Relaxed structures from a DFT study of a Si dangling bond (backed by two Si and one O) near the interface of HfO2/SiO2 on Si(001) (model 2)

They can include metastable forms and reference structures, such as a clean host or a free molecule. Learned potentials proposed many of the starting structures, and made any amorphous part.

A reaction's end (H5Hf33O131Si122, net moment 1 μB), relaxed in r2SCAN:
291
Lattice="10.8885 0 0 0 10.8885 0 -0.2638 -0.329 39.0348" pbc="T T T"
O 7.943 7.97 0.179
O 2.735 8.05 0.236
O 2.656 2.559 0.335
Si 9.015 9.16 0.541
Si 7.345 1.612 0.621
Si 1.645 6.875 0.574
Si 1.565 1.408 0.72
Si 8.964 3.423 0.704
Si 6.832 6.865 0.662
Si 3.837 9.173 0.721
Si 3.737 3.696 0.779
Si 10.769 8.005 1.716
Si 5.454 2.507 1.838
Si 10.761 2.516 1.943
Si 8.019 5.222 1.894
Si 2.61 5.296 2.05
Si 2.663 10.71 2.022
Si 8.084 10.743 2.025
Si 5.359 8.017 2.065
Si 9.454 6.622 3.185
Si 1.21 9.321 3.245
Si 4.082 1.189 3.297
Si 1.198 3.927 3.327
Si 6.685 3.901 3.308
Si 9.508 1.133 3.375
Si 4.013 6.613 3.387
Si 6.69 9.419 3.384
Si 8.087 2.537 4.648
Si 2.653 2.559 4.62
Si 2.595 7.992 4.648
Si 8.104 7.987 4.615
Si 5.355 5.235 4.714
Si 10.753 5.298 4.667
Si 5.338 10.739 4.75
Si 10.832 10.659 4.711
Si 1.315 1.175 6.006
Si 9.418 3.911 6.027
Si 1.256 6.633 6.024
Si 6.738 6.628 6.007
Si 3.951 9.345 6.04
Si 9.438 9.322 6.046
Si 6.732 1.207 6.053
Si 3.978 3.896 6.056
Si 10.817 2.537 7.351
Si 5.37 2.556 7.412
Si 2.616 5.278 7.392
Si 8.069 5.272 7.393
Si 5.345 7.974 7.365
Si 10.802 7.975 7.407
Si 2.625 10.713 7.411
Si 8.075 10.707 7.392
Si 4.009 1.177 8.743
Si 9.449 1.192 8.734
Si 1.264 3.901 8.738
Si 6.707 9.327 8.734
Si 6.722 3.93 8.783
Si 3.985 6.633 8.764
Si 9.433 6.617 8.756
Si 1.26 9.347 8.772
Si 2.653 2.553 10.076
Si 8.129 2.579 10.12
Si 10.775 5.244 10.104
Si 5.345 5.28 10.138
Si 2.631 8.001 10.145
Si 8.073 7.977 10.109
Si 5.355 10.69 10.087
Si 10.752 10.686 10.11
Si 1.259 1.184 11.372
Si 6.751 1.165 11.388
Si 4.002 3.89 11.482
Si 1.221 6.611 11.453
Si 6.728 6.633 11.498
Si 9.392 9.332 11.513
Si 4.014 9.37 11.505
Si 9.467 3.933 11.562
Si 0.017 2.519 12.822
Si 5.428 2.487 12.764
Si 2.591 5.263 12.791
Si 8.029 10.74 12.844
Si 2.583 10.769 12.765
Si 8.043 5.285 12.928
Si 10.735 7.934 12.86
Si 5.419 8.031 12.868
Si 3.956 1.247 14.107
Si 9.49 1.179 14.127
Si 4.006 6.614 14.087
Si 1.263 9.349 14.092
Si 6.716 3.802 14.24
Si 1.365 3.853 14.253
Si 6.658 9.479 14.326
Si 9.34 6.684 14.365
Si 4.95 4.888 15.323
Si 3.372 3.113 15.444
Si 10.523 4.923 15.402
Si 2.809 8.153 15.36
Si 10.66 10.536 15.436
Si 8.363 2.649 15.547
Si 4.863 10.53 15.553
Si 8.273 8.456 15.698
O 9.396 3.86 15.92
O 3.866 9.277 15.922
O 9.531 9.462 16.004
O 2.078 7.417 16.617
H 5.257 5.248 16.738
O 0.386 5.316 16.783
O 8.012 1.889 16.946
O 5.044 0.389 17.004
O 3.801 2.715 17.016
O 7.563 8.313 17.188
Si 1.173 6.471 17.537
O 0.777 2.354 17.709
Si 4.647 1.674 17.922
H 0.437 3.243 17.858
H 1.624 2.344 18.17
O 0.03 7.383 18.219
Si 7.601 1.449 18.452
O 7.564 10.7 18.517
O 6.072 2.044 18.636
O 2.119 5.628 18.56
Si 7.574 9.089 18.619
O 3.867 7.455 19.096
O 3.561 1.49 19.156
O 8.887 8.599 19.442
O 4.183 9.977 19.426
O 6.323 8.514 19.512
O 8.64 2.032 19.554
Si 10.345 7.907 19.622
Si 3.062 6.197 19.73
Si 4.753 8.548 19.896
Si 3.63 0.334 20.262
O 4.176 5.178 20.265
O 0.57 8.784 20.328
O 10.482 3.805 20.572
O 9.967 6.59 20.565
Si 9.654 2.397 20.802
O 6.785 5.795 20.782
O 2.016 6.574 20.938
O 2.224 -0.121 20.973
O 10.727 1.146 21.009
Si 5.415 5.119 21.304
O 4.577 0.704 21.503
O 4.259 8.374 21.451
O 5.56 3.567 21.69
Hf 8.265 6.709 21.704
O 6.984 10.474 21.718
Hf 0.253 5.251 21.837
Hf 1.95 8.519 21.755
Si 1.008 0.549 21.94
O 8.78 2.459 22.181
O 9.121 8.643 22.234
Si 5.701 0.232 22.523
O 6.836 7.97 22.653
Si 7.722 9.369 22.666
O 0.673 10.027 22.72
O 9.201 5.45 22.822
O 5.081 5.77 22.812
O 1.662 1.596 22.935
O 0.572 7.37 22.999
O 0.005 3.726 23.077
O 2.049 5.035 23.143
O 6.103 1.501 23.462
Hf 5.411 3.521 23.63
Hf 4.931 7.723 23.638
O 2.928 8.209 23.558
O 5.407 9.999 23.694
Hf 9.123 3.333 23.925
Hf 1.632 3.204 24.136
Hf 10.366 8.878 24.061
O 8.17 10.081 24.051
O 3.689 2.78 24.318
O 7.205 3.993 24.279
Hf 1.961 6.573 24.492
O 8.947 7.739 25.004
Hf 6.703 0.369 25.226
O -0.115 2.418 25.217
O 3.824 6.533 25.185
O 8.276 1.859 25.268
O 6.154 7.499 25.298
O 0.65 5.231 25.363
O 0.092 10.267 25.438
O 0.658 7.838 25.642
O 5.22 4.333 25.868
O 9.104 4.483 25.925
Hf 9.969 6.342 26.136
O 5.842 1.919 26.151
O 2.063 3.35 26.154
Hf 9.815 0.836 26.289
Hf 3.921 2.674 26.428
Hf 7.181 3.58 26.399
O 5.728 10.003 26.446
Hf 7.483 8.541 26.486
O 8.226 10.466 26.538
Hf 5.168 6.249 26.758
Hf 0.236 3.711 27.032
O 3.313 0.877 27.192
Hf 1.227 9.451 27.174
O 3.102 8.711 27.284
O 6.856 5.216 27.53
O 8.948 7.529 27.506
O 9.729 2.331 27.684
O 0.053 0.052 27.896
O -0.153 5.557 27.877
O 6.23 7.742 27.867
Hf 4.519 10.057 28.138
O 3.818 6.096 28.237
O 7.245 2.777 28.303
O 3.858 3.37 28.336
O 1.118 2.687 28.523
O 0.751 8.052 28.508
Hf 2.832 1.71 29.149
O 6.463 10.056 29.095
Hf 2.728 7.603 29.24
O 2.356 10.21 29.176
Hf 9.924 7.116 29.308
O 4.639 0.815 29.371
Hf 10.48 1.37 29.448
Hf 7.168 4.471 29.524
O 8.606 0.709 29.613
Hf 6.611 1.246 29.558
O 8.878 5.422 29.744
O 4.417 8.558 29.666
Hf 6.368 8.065 29.924
Hf 4.104 4.65 29.999
O 5.901 5.973 29.992
O 8.51 8.367 30.104
O 5.667 3.148 30.262
O 1.426 1.227 30.514
O 2.689 5.944 30.501
O 2.902 3.157 30.817
O 10.486 10.406 30.787
O 10.462 2.832 31.04
O -0.166 6.433 31.012
O 1.861 8.195 31.047
Hf 1.62 10.165 31.175
Hf 8.508 10.27 31.233
O 7.847 3.791 31.373
O 7.026 1.081 31.496
Hf 9.694 4.705 31.573
O 6.744 9.193 31.675
Hf 1.36 2.691 32.024
O 3.372 10.397 32.038
O 4.93 4.68 32.138
Hf 1.558 6.51 32.239
Hf 6.154 2.835 32.319
O 0.806 4.566 32.477
O 5.412 7.369 32.544
O 1.106 0.697 32.908
O 4.729 1.569 32.918
Si 4.753 5.971 33.134
Si 6.174 8.697 33.12
O 8.848 10.315 33.206
Si 4.185 0.106 33.288
O 9.004 5.381 33.278
O 3.193 6.242 33.344
O 0.59 7.6 33.576
O 5.261 9.865 33.762
O 7.4 8.398 34.145
O 6.599 3.319 34.171
Si 1.653 0.89 34.421
O 1.579 2.59 34.37
O 5.622 5.753 34.469
O 3.139 0.314 34.553
Si 8.545 9.509 34.579
Si 9.248 5.141 34.845
O 10.189 3.803 34.989
Si 0.047 7.637 35.081
Si 6.413 4.538 35.192
O 9.912 8.89 35.211
Si 0.8 3.552 35.514
O 10.054 6.352 35.515
O 0.738 0.377 35.635
O 1.637 4.887 35.739
O 7.884 4.987 35.689
O 7.892 10.372 35.805
O 1.343 7.536 36.09
O 5.494 4.243 36.487
Si 1.936 6.156 36.726
O 0.73 2.65 36.854
O 3.554 6.167 36.911
Si 0.219 1.113 36.994
O 9.507 1.07 37.085
Si 8.337 -0.041 37.282
Si 4.685 5.168 37.531
O 7.107 0.656 38.102
O 1.152 5.865 38.133
O 8.982 9.628 38.159
O 0.842 0.436 38.315
H 9.076 3.483 38.354
O 3.926 4.097 38.45
O 5.755 6.042 38.374
H 4.205 9.438 38.549

A reaction's end (H5Hf33O131Si122, net moment 1 μB), relaxed in r2SCAN:
291
Lattice="10.8885 0 0 0 10.8885 0 -0.2638 -0.329 39.0348" pbc="T T T"
O 7.938 7.975 0.187
O 2.728 8.055 0.245
O 2.65 2.565 0.343
Si 9.009 9.166 0.549
Si 7.338 1.617 0.629
Si 1.637 6.88 0.582
Si 1.559 1.413 0.725
Si 8.957 3.428 0.712
Si 6.825 6.87 0.669
Si 3.831 9.177 0.727
Si 3.731 3.702 0.786
Si 10.762 8.01 1.725
Si 5.447 2.512 1.847
Si 10.755 2.52 1.949
Si 8.012 5.226 1.901
Si 2.656 10.714 2.026
Si 8.077 10.748 2.033
Si 2.603 5.301 2.058
Si 5.353 8.022 2.071
Si 9.446 6.626 3.193
Si 4.074 1.192 3.304
Si 1.19 3.931 3.334
Si 6.678 3.906 3.316
Si 1.205 9.326 3.253
Si 9.502 1.137 3.382
Si 4.007 6.618 3.394
Si 6.682 9.423 3.392
Si 2.643 2.561 4.627
Si 8.096 7.991 4.622
Si 8.08 2.542 4.656
Si 5.349 5.241 4.722
Si 10.744 5.301 4.674
Si 2.588 7.996 4.655
Si 10.826 10.665 4.718
Si 5.33 10.742 4.757
Si 1.302 1.183 6.019
Si 9.408 3.916 6.037
Si 1.249 6.635 6.03
Si 6.731 6.634 6.018
Si 3.943 9.349 6.048
Si 9.433 9.325 6.049
Si 6.725 1.21 6.06
Si 3.972 3.896 6.058
Si 10.798 2.542 7.369
Si 5.366 2.562 7.419
Si 2.607 5.271 7.392
Si 8.062 5.276 7.405
Si 5.336 7.978 7.377
Si 10.794 7.977 7.411
Si 2.617 10.72 7.417
Si 8.07 10.709 7.395
Si 4.002 1.186 8.746
Si 1.254 3.905 8.748
Si 6.706 9.334 8.741
Si 9.423 1.194 8.754
Si 6.717 3.934 8.796
Si 3.975 6.62 8.761
Si 9.431 6.62 8.764
Si 1.248 9.355 8.772
Si 2.642 2.553 10.084
Si 10.772 5.249 10.119
Si 5.337 5.279 10.149
Si 2.618 7.992 10.125
Si 8.068 7.978 10.116
Si 5.357 10.707 10.085
Si 10.738 10.69 10.116
Si 8.102 2.58 10.155
Si 1.257 1.175 11.38
Si 6.695 1.188 11.443
Si 3.974 3.903 11.493
Si 1.205 6.638 11.463
Si 6.729 6.627 11.504
Si 4.025 9.347 11.455
Si 9.375 9.341 11.521
Si 9.476 3.926 11.578
Si 2.578 10.689 12.708
Si 0.04 2.52 12.849
Si 5.328 2.501 12.84
Si 2.596 5.306 12.791
Si 8.018 10.758 12.849
Si 8.036 5.268 12.933
Si 10.714 7.944 12.88
Si 5.43 8.055 12.851
Si 9.488 1.179 14.134
Si 4.019 6.659 14.078
Si 1.255 9.346 14.112
Si 3.749 1.173 14.218
Si 6.694 3.809 14.267
Si 1.397 3.9 14.255
Si 6.644 9.502 14.326
Si 9.317 6.679 14.373
H 2.487 1.179 15.152
Si 10.523 4.933 15.411
Si 5.046 5.042 15.383
Si 2.808 8.155 15.381
Si 8.358 2.647 15.55
Si 3.453 3.318 15.483
Si 10.643 10.53 15.469
Si 4.841 10.518 15.577
Si 8.252 8.461 15.696
O 9.409 3.845 15.898
O 3.876 9.25 15.982
O 9.514 9.459 15.989
O 2.078 7.391 16.615
H 1.161 0.772 16.82
O 0.375 5.318 16.791
H 5.409 5.462 16.766
O 0.356 0.249 16.871
O 5.055 0.403 17.011
O 8.027 1.889 16.952
O 3.855 2.748 16.992
O 7.55 8.327 17.189
Si 1.168 6.461 17.55
Si 4.665 1.693 17.924
O 0.036 7.389 18.226
Si 7.613 1.456 18.46
O 7.565 10.709 18.526
O 6.089 2.064 18.637
O 2.122 5.629 18.57
Si 7.571 9.098 18.625
O 3.575 1.504 19.142
O 3.864 7.463 19.099
O 8.883 8.599 19.444
O 4.175 9.987 19.425
O 6.318 8.528 19.517
O 8.652 2.039 19.56
Si 10.348 7.919 19.625
Si 3.061 6.205 19.737
Si 4.747 8.56 19.898
Si 3.631 0.354 20.254
O 4.18 5.193 20.273
O 0.569 8.799 20.334
O 10.472 3.818 20.589
O 9.971 6.606 20.573
Si 9.65 2.411 20.819
O 6.787 5.811 20.788
O 2.015 6.587 20.944
O 2.225 -0.097 20.971
O 10.729 1.164 21.015
Si 5.419 5.134 21.31
O 4.582 0.72 21.495
O 4.255 8.389 21.454
O 5.565 3.582 21.696
Hf 8.267 6.727 21.709
O 6.985 10.491 21.724
Hf 0.252 5.262 21.84
Hf 1.951 8.533 21.758
Si 1.013 0.566 21.944
O 8.774 2.467 22.195
O 9.12 8.663 22.242
Si 5.697 0.248 22.525
O 6.835 7.985 22.656
Si 7.72 9.385 22.672
O 0.678 10.043 22.724
O 9.199 5.466 22.828
O 5.083 5.785 22.818
O 1.663 1.612 22.942
O 0.572 7.387 23.005
O 0.002 3.741 23.088
O 2.048 5.048 23.15
O 6.096 1.516 23.468
Hf 5.409 3.538 23.636
Hf 4.93 7.739 23.642
O 2.928 8.222 23.562
O 5.4 10.013 23.694
Hf 9.121 3.349 23.935
Hf 1.63 3.22 24.144
Hf 10.368 8.893 24.064
O 8.161 10.094 24.061
O 3.688 2.797 24.325
O 7.203 4.008 24.288
Hf 1.96 6.587 24.496
O 8.949 7.755 25.009
Hf 6.698 0.385 25.231
O -0.118 2.433 25.226
O 3.823 6.549 25.19
O 8.273 1.874 25.276
O 6.154 7.514 25.302
O 0.649 5.246 25.37
O 0.089 10.282 25.443
O 0.658 7.853 25.648
O 5.217 4.349 25.876
O 9.102 4.498 25.933
Hf 9.969 6.358 26.141
O 5.84 1.935 26.159
O 2.061 3.364 26.162
Hf 9.812 0.85 26.296
Hf 3.919 2.69 26.435
Hf 7.178 3.595 26.407
O 5.724 10.018 26.45
Hf 7.483 8.556 26.488
O 8.222 10.482 26.546
Hf 5.167 6.265 26.763
Hf 0.233 3.725 27.038
O 3.311 0.892 27.199
Hf 1.223 9.464 27.178
O 3.099 8.727 27.29
O 6.854 5.231 27.538
O 8.947 7.545 27.511
O 9.726 2.344 27.692
O 0.05 0.065 27.902
O -0.156 5.572 27.884
O 6.23 7.758 27.87
Hf 4.516 10.073 28.143
O 3.816 6.112 28.243
O 7.243 2.792 28.311
O 3.855 3.385 28.343
O 1.115 2.701 28.529
O 0.749 8.066 28.514
O 6.461 10.072 29.1
Hf 2.83 1.726 29.156
Hf 2.726 7.618 29.246
O 2.354 10.224 29.183
Hf 9.922 7.129 29.312
O 4.636 0.83 29.378
Hf 10.477 1.384 29.454
Hf 7.164 4.486 29.53
O 8.603 0.723 29.622
Hf 6.608 1.261 29.565
O 4.416 8.573 29.671
O 8.875 5.435 29.751
Hf 6.367 8.081 29.926
Hf 4.101 4.666 30.005
O 5.898 5.989 29.999
O 8.509 8.382 30.108
O 5.663 3.163 30.269
O 1.423 1.241 30.52
O 2.686 5.959 30.507
O 2.899 3.172 30.824
O 10.484 10.419 30.795
O 10.459 2.846 31.046
O -0.17 6.447 31.019
O 1.858 8.209 31.055
Hf 1.618 10.178 31.181
Hf 8.506 10.282 31.239
O 7.843 3.805 31.38
O 7.021 1.094 31.504
Hf 9.69 4.719 31.579
O 6.741 9.203 31.681
Hf 1.356 2.704 32.03
O 3.369 10.411 32.045
O 4.927 4.694 32.145
Hf 1.554 6.523 32.245
Hf 6.15 2.848 32.325
O 0.801 4.579 32.484
O 5.403 7.383 32.556
O 1.103 0.71 32.914
O 4.723 1.585 32.926
Si 4.747 5.983 33.143
Si 6.169 8.71 33.127
O 8.845 10.326 33.214
Si 4.182 0.121 33.295
O 8.999 5.393 33.286
O 3.187 6.251 33.353
O 0.586 7.61 33.585
O 5.261 9.881 33.768
O 6.596 3.331 34.178
O 7.395 8.409 34.152
Si 1.648 0.902 34.426
O 1.574 2.601 34.378
O 5.615 5.763 34.479
O 3.135 0.326 34.56
Si 8.54 9.519 34.585
Si 9.242 5.152 34.853
O 10.182 3.813 34.998
Si 0.042 7.647 35.089
Si 6.408 4.548 35.199
O 9.907 8.9 35.219
Si 0.794 3.561 35.522
O 10.05 6.362 35.524
O 0.733 0.387 35.64
O 1.631 4.896 35.747
O 7.879 4.999 35.697
O 7.887 10.381 35.813
O 1.338 7.546 36.1
O 5.489 4.25 36.494
Si 1.93 6.164 36.734
O 0.723 2.658 36.862
O 3.547 6.174 36.921
Si 0.213 1.121 36.999
O 9.502 1.077 37.095
Si 8.332 -0.034 37.289
Si 4.679 5.175 37.538
O 7.101 0.661 38.111
O 1.144 5.871 38.141
O 8.976 9.634 38.168
O 0.837 0.443 38.32
H 9.069 3.488 38.362
O 5.748 6.048 38.381
O 3.922 4.103 38.459
H 4.198 9.442 38.554

A reaction's end (H5Hf33O131Si122, net moment 1 μB), relaxed in r2SCAN:
291
Lattice="10.8885 0 0 0 10.8885 0 -0.2638 -0.329 39.0348" pbc="T T T"
O 7.944 7.987 0.176
O 2.737 8.067 0.232
O 2.656 2.575 0.332
Si 9.015 9.177 0.54
Si 7.345 1.629 0.619
Si 1.646 6.893 0.572
Si 1.565 1.424 0.72
Si 8.963 3.439 0.702
Si 6.832 6.881 0.661
Si 3.838 9.19 0.72
Si 3.737 3.712 0.777
Si 10.77 8.022 1.714
Si 5.454 2.524 1.836
Si 10.761 2.533 1.941
Si 8.019 5.238 1.892
Si 2.611 5.313 2.048
Si 2.663 10.727 2.021
Si 8.084 10.76 2.022
Si 5.36 8.033 2.063
Si 9.454 6.639 3.184
Si 1.21 9.337 3.244
Si 4.083 1.205 3.295
Si 1.198 3.943 3.325
Si 6.685 3.917 3.306
Si 9.508 1.149 3.372
Si 4.013 6.63 3.385
Si 6.69 9.435 3.382
Si 2.653 2.576 4.618
Si 8.087 2.554 4.646
Si 2.595 8.009 4.647
Si 8.105 8.004 4.613
Si 5.355 5.252 4.713
Si 10.754 5.314 4.664
Si 10.831 10.676 4.708
Si 5.339 10.756 4.748
Si 1.315 1.192 6.003
Si 9.418 3.928 6.025
Si 1.256 6.649 6.022
Si 6.738 6.646 6.005
Si 9.438 9.339 6.044
Si 3.952 9.362 6.038
Si 6.733 1.224 6.052
Si 3.978 3.913 6.054
Si 10.818 2.555 7.349
Si 5.37 2.574 7.41
Si 2.617 5.295 7.391
Si 8.069 5.29 7.39
Si 5.346 7.991 7.364
Si 10.801 7.991 7.405
Si 2.624 10.729 7.407
Si 8.075 10.724 7.391
Si 4.006 1.195 8.738
Si 9.45 1.209 8.732
Si 1.264 3.92 8.737
Si 6.707 9.345 8.734
Si 6.723 3.949 8.779
Si 9.432 6.635 8.754
Si 3.986 6.651 8.763
Si 1.261 9.361 8.769
Si 2.654 2.571 10.074
Si 8.129 2.598 10.116
Si 5.348 5.299 10.136
Si 10.775 5.263 10.102
Si 2.633 8.018 10.145
Si 8.072 7.994 10.11
Si 5.35 10.707 10.082
Si 10.753 10.7 10.104
Si 1.262 1.195 11.364
Si 6.746 1.184 11.377
Si 4.006 3.908 11.48
Si 1.222 6.629 11.454
Si 6.726 6.652 11.502
Si 9.396 9.348 11.512
Si 4.015 9.387 11.508
Si 9.466 3.953 11.558
Si 2.584 -0.103 12.766
Si 0.014 2.53 12.805
Si 5.434 2.507 12.761
Si 2.596 5.282 12.787
Si 8.021 10.756 12.827
Si 8.046 5.308 12.932
Si 5.418 8.049 12.876
Si 10.744 7.957 12.865
Si 9.476 1.196 14.103
Si 3.963 1.264 14.101
Si 3.993 6.64 14.097
Si 1.261 9.378 14.104
Si 6.715 3.826 14.242
Si 1.363 3.859 14.23
Si 6.665 9.504 14.327
Si 9.348 6.707 14.369
Si 4.947 4.911 15.323
Si 3.38 3.129 15.435
Si 10.534 4.936 15.387
Si 2.805 8.186 15.381
Si 10.658 10.577 15.426
Si 8.368 2.668 15.537
Si 4.871 10.555 15.558
Si 8.29 8.492 15.7
O 9.415 3.866 15.912
O 3.886 9.294 15.921
O 9.542 9.502 16.023
O 0.448 5.325 16.734
H 5.252 5.26 16.742
O 2.087 7.465 16.653
O 8.046 1.895 16.942
O 5.05 0.417 17.008
O 3.78 2.726 17.009
O 7.567 8.34 17.185
Si 1.185 6.476 17.532
Si 4.641 1.703 17.922
O 1.087 10.667 18.106
O 0.006 7.347 18.214
H 0.784 0.662 18.339
Si 7.601 1.47 18.442
O 7.56 10.721 18.526
O 6.083 2.087 18.611
O 2.128 5.648 18.566
Si 7.576 9.109 18.618
H 0.902 10.132 18.894
O 3.875 7.476 19.106
O 3.599 1.531 19.185
O 8.894 8.617 19.437
O 4.204 9.999 19.44
O 8.655 2.04 19.548
O 6.334 8.527 19.519
Si 10.339 7.902 19.609
Si 3.067 6.217 19.733
Si 4.763 8.567 19.904
Si 3.639 0.358 20.262
O 4.177 5.201 20.279
O 0.579 8.807 20.279
O 10.469 3.821 20.582
O 9.969 6.611 20.581
Si 9.649 2.413 20.809
O 6.788 5.812 20.792
O 2.015 6.601 20.94
O 2.229 -0.109 20.978
O -0.139 1.169 20.977
Si 5.418 5.136 21.311
O 4.564 0.715 21.528
O 4.265 8.39 21.461
O 5.565 3.584 21.695
Hf 8.264 6.725 21.719
O 6.978 10.49 21.722
Hf 0.253 5.263 21.839
Hf 1.954 8.534 21.757
Si 1.013 0.568 21.94
O 8.789 2.45 22.193
O 9.12 8.662 22.232
Si 5.697 0.246 22.533
O 6.838 7.987 22.664
Si 7.723 9.388 22.668
O 0.661 10.042 22.703
O 9.204 5.462 22.831
O 5.086 5.786 22.821
O 1.653 1.611 22.943
O 0.571 7.394 22.996
O 0.006 3.739 23.081
O 2.047 5.054 23.143
O 6.106 1.515 23.47
Hf 5.412 3.534 23.634
Hf 4.931 7.741 23.642
O 2.925 8.231 23.555
O 5.413 10.012 23.707
Hf 9.126 3.346 23.933
O 8.181 10.104 24.048
Hf 1.633 3.225 24.142
Hf 10.361 8.899 24.064
O 3.687 2.793 24.319
O 7.208 4.005 24.281
Hf 1.958 6.593 24.492
O 8.947 7.757 25.005
Hf 6.707 0.383 25.232
O -0.113 2.436 25.223
O 3.821 6.556 25.185
O 8.278 1.874 25.275
O 6.154 7.513 25.303
O 0.651 5.247 25.361
O 0.097 10.286 25.436
O 0.657 7.855 25.642
O 5.218 4.348 25.867
O 9.104 4.499 25.928
Hf 9.969 6.358 26.137
O 5.843 1.933 26.155
O 2.065 3.37 26.158
Hf 9.818 0.851 26.293
Hf 3.92 2.684 26.431
Hf 7.18 3.596 26.401
Hf 7.479 8.554 26.495
O 5.732 10.018 26.453
O 8.231 10.477 26.539
Hf 5.166 6.263 26.759
Hf 0.237 3.727 27.037
O 3.31 0.888 27.191
Hf 1.231 9.469 27.176
O 3.103 8.723 27.287
O 6.854 5.231 27.531
O 8.947 7.54 27.508
O 9.732 2.346 27.688
O 0.055 0.067 27.897
O -0.15 5.574 27.877
O 6.225 7.755 27.873
Hf 4.521 10.068 28.144
O 3.815 6.107 28.237
O 7.248 2.792 28.305
O 3.859 3.38 28.337
O 1.12 2.702 28.526
O 0.751 8.069 28.508
O 6.463 10.067 29.1
Hf 2.832 1.719 29.151
Hf 2.727 7.612 29.24
O 2.359 10.23 29.177
Hf 9.924 7.131 29.31
O 4.641 0.829 29.369
Hf 10.48 1.385 29.451
Hf 7.168 4.485 29.526
O 8.607 0.721 29.611
Hf 6.613 1.26 29.559
O 8.879 5.436 29.744
O 4.414 8.569 29.67
Hf 6.365 8.076 29.933
Hf 4.104 4.66 30.001
O 5.899 5.984 29.993
O 8.508 8.378 30.108
O 5.668 3.159 30.263
O 1.425 1.24 30.517
O 2.689 5.955 30.501
O 2.904 3.167 30.82
O 10.487 10.418 30.787
O 10.462 2.845 31.042
O -0.165 6.448 31.012
O 1.861 8.208 31.046
Hf 1.619 10.178 31.178
Hf 8.508 10.284 31.233
O 7.848 3.806 31.374
O 7.03 1.095 31.496
Hf 9.695 4.72 31.574
O 6.742 9.212 31.678
Hf 1.36 2.704 32.027
O 3.372 10.411 32.039
O 4.93 4.691 32.139
Hf 1.559 6.525 32.24
Hf 6.156 2.847 32.321
O 0.807 4.58 32.476
O 5.421 7.38 32.536
O 1.107 0.71 32.91
O 4.736 1.578 32.92
Si 4.756 5.984 33.132
Si 6.176 8.71 33.122
O 8.849 10.329 33.206
Si 4.186 0.117 33.291
O 9.005 5.398 33.278
O 3.198 6.261 33.341
O 0.591 7.615 33.575
O 5.258 9.872 33.765
O 7.403 8.411 34.145
O 6.601 3.335 34.171
Si 1.653 0.904 34.422
O 1.58 2.604 34.368
O 5.626 5.769 34.466
O 3.139 0.328 34.554
Si 8.546 9.524 34.579
Si 9.25 5.157 34.845
O 10.191 3.819 34.987
Si 0.049 7.653 35.081
Si 6.415 4.554 35.192
O 9.914 8.906 35.21
Si 0.801 3.567 35.514
O 10.056 6.368 35.514
O 0.738 0.391 35.636
O 1.639 4.903 35.736
O 7.886 5.003 35.689
O 7.892 10.388 35.803
O 1.346 7.552 36.088
O 5.494 4.259 36.485
Si 1.938 6.171 36.725
O 0.73 2.665 36.852
O 3.556 6.183 36.908
Si 0.218 1.128 36.994
O 9.506 1.086 37.082
Si 8.337 -0.024 37.281
Si 4.686 5.184 37.531
O 7.106 0.672 38.099
O 1.153 5.88 38.131
O 8.983 9.644 38.157
O 0.84 0.452 38.315
H 9.075 3.499 38.352
O 3.926 4.113 38.447
O 5.756 6.058 38.372
H 4.208 9.459 38.551
